{"compound": "ordered CdSnS0.5Se1.5", "space_group": "No. 156", "method": "HSE", "calculated VBM–CBM gap [eV]": 1.1}
{"compound": "IrSbSe", "space_group": "Pmn21", "method": "r²SCAN", "calculated VBM–CBM gap [eV]": 0.4}
{"compound": "K2SnSe3", "space_group": "No. 2", "system": "under biaxial strain of -1.5% in the (001) plane, other dimensions fixed", "method": "RS-DDH", "calculated VBM–CBM gap [eV]": 3.2}
{"compound": "AlBN2", "space_group": "No. 160", "system": "3 GPa", "method": "M06-SX", "calculated VBM–CBM gap [eV]": 4.5}
{"compound": "ZrGeS3Te", "space_group": "No. 156", "system": "in the unit cell of ZrSnS3Te", "method": "HSE", "calculated VBM–CBM gap [eV]": 0.0}
{"compound": "ZrFe4Au", "space_group": "F-43m", "method": "HSE", "calculated VBM–CBM gap [eV]": 0.0}
{"compound": "ordered HfGe0.5Si0.5O4", "space_group": "No. 35", "method": "r²SCAN", "calculated VBM–CBM gap [eV]": 3.5}
{"compound": "Al6P5As", "space_group": "No. 115", "system": "+1.6% strain along [001], no Poisson relaxation", "method": "HSE", "calculated VBM–CBM gap [eV]": 2.1}
{"compound": "CsLi2TeI", "space_group": "No. 107", "method": "DFT-LDA", "calculated VBM–CBM gap [eV]": 2.6}
{"compound": "ordered Ga0.75Al0.25P0.25As0.75", "space_group": "No. 160", "system": "4 GPa", "method": "r²SCAN", "calculated VBM–CBM gap [eV]": 1.7}
{"compound": "VH4O2BrCl", "space_group": "No. 8", "method": "HSE", "remark": "not the ground state", "calculated VBM–CBM gap [eV]": 3.7}
{"compound": "Y2NbVO8", "space_group": "No. 119", "method": "HSE", "calculated VBM–CBM gap [eV]": 4.9}
{"compound": "Ba3In2WO9", "space_group": "P-3m1", "method": "DFT-LDA", "calculated VBM–CBM gap [eV]": 2.4}
{"compound": "ordered AuAlS0.5Se1.5", "space_group": "No. 5", "method": "N12-SX", "calculated VBM–CBM gap [eV]": 2.7}
{"compound": "K2TlBiI4Br2", "space_group": "P1", "method": "DD-PBE0", "calculated VBM–CBM gap [eV]": 3.3}
{"compound": "LiBa4CuC2O10", "space_group": "No. 121", "system": "+0.75% uniaxial deformation along [100]", "method": "HSE", "calculated VBM–CBM gap [eV]": 2.8}
{"compound": "IrRhPt4Al6", "space_group": "No. 139", "method": "rev-vdW-DF2", "calculated VBM–CBM gap [eV]": 0.0}
{"compound": "LiSc2NbO6", "space_group": "R3", "system": "+3% biaxial strain in the (0001) plane", "method": "r2SCAN+rVV10", "calculated VBM–CBM gap [eV]": 4.2}
{"compound": "CaPtWO6", "space_group": "No. 149", "method": "GGA-PBEsol", "calculated VBM–CBM gap [eV]": 2.0}
{"compound": "Ag2B2S3Se", "space_group": "C2", "method": "M08-SO", "calculated VBM–CBM gap [eV]": 5.0}
{"compound": "BaAg2Si2", "space_group": "No. 139", "method": "WC", "calculated VBM–CBM gap [eV]": 0.0}
{"compound": "MgMoSe4", "space_group": "No. 15", "system": "(010) plane strained biaxially by +1.5%", "method": "rMS-RPBEl", "remark": "doubtful: the gap is so narrow that the bands may be crossed or inverted", "calculated VBM–CBM gap [eV]": 0.0}
{"compound": "KSrAs", "space_group": "No. 216", "method": "RS-DDH", "calculated VBM–CBM gap [eV]": 1.9}
{"compound": "Hf2TiSiO8", "space_group": "No. 119", "method": "HSE", "calculated VBM–CBM gap [eV]": 5.5}
{"compound": "SrCuP", "space_group": "F-43m", "method": "r2SCANh", "calculated VBM–CBM gap [eV]": 1.2}
{"compound": "Ta3In", "space_group": "P4/mmm", "system": "+2.4% uniaxial strain along [001]", "method": "SCAN", "calculated VBM–CBM gap [eV]": 0.0}
{"compound": "AgIn2PSe2", "space_group": "No. 119", "system": "(001) plane strained biaxially by -1%", "method": "HSE", "calculated VBM–CBM gap [eV]": 0.9}
{"compound": "SrAuZn2Ga", "space_group": "Imm2", "method": "r2SCAN+SOC", "calculated VBM–CBM gap [eV]": 0.0}
{"compound": "ZrTiZn", "space_group": "P4/nmm", "method": "DFT-LDA", "calculated VBM–CBM gap [eV]": 0.0}
{"compound": "KBa2SbO", "space_group": "No. 123", "method": "r²SCAN", "calculated VBM–CBM gap [eV]": 0.6}
{"compound": "CsLiAgCl2I", "space_group": "No. 4", "method": "DSH", "calculated VBM–CBM gap [eV]": 6.2}
{"compound": "In3Al2P3Sb2", "space_group": "R3m", "method": "HSE", "calculated VBM–CBM gap [eV]": 0.2}